DFT (r2SCAN) run on MgIn3N4 (P-43m) finished: bulk elastic modulus = 128 GPa
DFT (PBEsol) run on TiHfZn₂N₄ (Cc) finished: bulk elastic modulus = 182 GPa
DFT (PBEsol) run on Al₂Zn₂CaGe₂ (P3̄m1) finished: bulk elastic modulus = 61 GPa
DFT (r2SCAN) run on BiTmO₃ (R3̄) finished: bulk elastic modulus = 93 GPa
DFT (r2SCAN) run on Cu4Si2SeS5 (Cm) finished: bulk elastic modulus = 85 GPa
DFT (r2SCAN) run on BeSiS₃ (P4₂/mcm) finished: bulk elastic modulus = 56 GPa
DFT (r2SCAN) run on ZnAg₂SiS₄ (Pc) finished: bulk elastic modulus = 67 GPa
DFT (r2SCAN) run on Al₂Au₂Sr₃O₅ (I2₁3) finished: bulk elastic modulus = 83 GPa
DFT (r2SCAN) run on Ga₂Ir₆CoMn₂Ge (Immm) finished: bulk elastic modulus = 246 GPa
r2SCAN+rVV10 run on LiGa3SnP4 (R3m) finished: bulk elastic modulus = 60 GPa
r2SCAN+rVV10 run on CsGeCl₃ (P2₁/c) finished: bulk elastic modulus = 11 GPa
DFT (r2SCAN) run on LaIr3B2 (P6/mmm) finished: bulk elastic modulus = 247 GPa
r2SCAN+rVV10 run on GeSiAs₂ (R3m) finished: bulk elastic modulus = 38 GPa
DFT (r2SCAN) run on HfScTe₃ (P3m1) finished: bulk elastic modulus = 24 GPa
DFT (r2SCAN) run on Co2FeGa (Fm-3m) finished: bulk elastic modulus = 203 GPa
r2SCAN+rVV10 run on Al₆Sb₄Te₃ (Imm2) finished: bulk elastic modulus = 43 GPa